Computed values

Calculations on Pt5Au (P4/mmm) with MS-B86bl yield a formation energy of 0.03 eV per atom.
Calculations on Y3Ag4Al2 (C2/m) with optPBE-vdW yield a formation energy of -0.39 eV per atom.